DFT results

formula, space group, case, functional, remark, result, experiment
hexagonal close-packed Ar, -, -, MS1, -, CBM effective mass 0.62 m_0, "Ar (solid, Fm-3m): electron mass = 0.5 m_e (from Wannier series of Xe impurity, impurity exciton spectra)"
LaMnRuP₂, "C2, monoclinic", -, SevenNet-l3i5 (machine-learned potential), -, formation energy per atom -1.0 eV per atom, -
Ti₂Co₃Zn, "R3̄m, rhombohedral", -, BEEF-vdW, -, lowest zone-center optical phonon frequency (negative if imaginary) -74.23 cm⁻¹, -
C₁₈H₄F₄N₄S₄, "P1̄, triclinic", -, rVV10, doubtful, CBM effective mass 2.24 m_0, -
Au₈In₂SnPbSb₄, "Cmmm, orthorhombic", "[100], [010] shear strain component = +4.5%", HSEsol+SOC, -, theoretical band gap Eg 0.0 eV, -
Fe₂Pt₆CuAg, "Cm, monoclinic", -, PBEsol, -, cell volume per atom 14 A^3/atom, -
Sr₂CdGeN, "P2₁/m, monoclinic", -2% equibiaxial strain in (001), r²SCAN, doubtful, total energy per atom referenced to zero strain 6.576 meV/atom, -
Ga₆As₅Sb, "P3m1, trigonal", -, PBEsol, -, isotropic shear modulus μ (Hill approximation) 38.52 GPa; VRH Young's modulus 96.47 GPa; second-order elastic constant C11 121.3 GPa; second-order elastic constant C12 41.08 GPa; second-order elastic constant C13 31.50 GPa; second-order elastic constant C33 132.9 GPa, -
Ni₄Se, "P4̄2₁c, tetragonal", -, SevenNet-0 (machine-learned potential), -, formation energy per atom 0.1 eV per atom, -
SnGeSi4N8, Pm, -, MACE-MPA-0 (machine-learned potential), -, formation energy per atom -0.7 eV per atom, -
Ca₂Sc₃O₆, "C2/m, monoclinic", -, HSE06, -, electronic density of states near the Fermi level (within about 0.4 eV) 0.217 states/eV per atom, -
MgCd3Te4, Amm2, -, vdW-DF-C09, doubtful: it includes the strain energy of another functional's geometry, ΔE relative to the I4̄2m configuration -0.454 meV/atom, -
Mg₂ScAl, "I4/mmm, tetragonal", at the lattice parameters of Mg₂ScZn, PBEsol, -, electronic density of states near the Fermi level (within about 0.2 eV) 0.566 states/eV per atom, -
InAl4N5, Imm2, -, r²SCAN, doubtful, harmonic mean of the directional hole effective masses 1.111 m_0, -
In₂TiF₆, "P3̄m1, trigonal", +2.4% [11̄00] uniaxial strain, PET-MAD-S 1.6 (machine-learned potential), -, cell volume per atom 16 A^3/atom, -
CeIrAl₄Ga₂, "P4/mmm, tetragonal", -, rVV10, "doubtful: a missing or small moment may come from starting with too little spin, or none", formation energy per atom -0.6 eV per atom, -
Ni₂AgPb, "I4/mmm, tetragonal", -, MACE-MPA-0 (machine-learned potential), -, formation energy per atom 0.2 eV per atom, -
NbCo₄Ti₅, "P4/mmm, tetragonal", under 9 GPa pressure, OFR2, -, theoretical band gap Eg 0.0 eV, -
Y₂TaNbSn₂, "P4̄m2, tetragonal", "[110], [001] shear strain component = +1.5%", r2SCAN+SOC, -, theoretical band gap Eg 0.0 eV, -
Fe2Ga2Se5, P-3m1, on the lattice of Fe2Ga2S5, rVV10, -, net spin moment 0.6 μB per atom, -
SnPSe, "Pnna, orthorhombic", -, B1WC, -, theoretical band gap Eg 2.0 eV, -
C2H6Hg, P21/c, -, HLE17, -, theoretical minimum direct band gap 5.184 eV, -
C3H5ClN2Se, P21/c, -, LDA, doubtful: it includes the strain energy of another functional's geometry, formation energy per atom -0.2 eV per atom, -
ZrNbZn₆, "Cmmm, orthorhombic", P4/mmm configuration, r²SCAN, -, electronic density of states near the Fermi level (within about 0.4 eV) 0.483 states/eV per atom, -
NaBe4As3, P4/mmm, -, PBEsol, doubtful: the cell is unstable against strain in DFT, second-order elastic constant C11 151.5 GPa; second-order elastic constant C12 3.60 GPa; second-order elastic constant C13 18.36 GPa; second-order elastic constant C33 77.83 GPa; second-order elastic constant C44 -4.92 GPa, -
Zr₂IrRu₃, "R3̄m, rhombohedral", +1.5% equibiaxial strain in (0001), HSE06, "doubtful: the average over energy may be far from the value at the Fermi level itself, and can even change the other way", electronic density of states near the Fermi level (within about 0.2 eV) 0.648 states/eV per atom, -
MnPd₂Pt₉, "P4/mmm, tetragonal", -, PBEsol, -, second-order elastic constant C13 218.2 GPa; second-order elastic constant C33 339.6 GPa; second-order elastic constant C44 102.9 GPa; largest atomic spin magnetic moment 3.699 μB; isotropic Poisson ratio (VRH) 0.356; longitudinal wave velocity of the polycrystalline aggregate 4.423 km/s, -
GdY₃Ti₄O₁₂, "Pm, monoclinic", -, HSE06, not the ground state; doubtful: it includes the strain energy of another functional's geometry, formation energy per atom -3.4 eV per atom, -
Ni3Ga, I4/mmm, +0.75% uniaxial strain along [110], SOGGA11, "doubtful: the average over energy may be far from the value at the Fermi level itself, and can even change the other way", electronic density of states near the Fermi level (within about 0.2 eV) 1.539 states/eV per atom, -
NbTi₂O₆, "P312, trigonal", -, r²SCAN, "doubtful: the cells may be in different spin or electronic states, so their differences needn't come from the stated change", cell volume per atom 11 A^3/atom, -
Zn3MnO4, Pmmm, -, HSE06, -, cell volume per atom 10 A^3/atom, -
Zn4SSe3, Pmn21, -, PBEsol, -, cell volume per atom 22 A^3/atom, -